First-principles data

When LaYScAlO6 (space group I-4) is calculated with LAK (remark: doubtful: it includes the strain energy of another functional's geometry), the enthalpy of mixing ΔH_mix from the I-42m end members LaYAl2O6 and LaYSc2O6 is -1.240 meV per atom.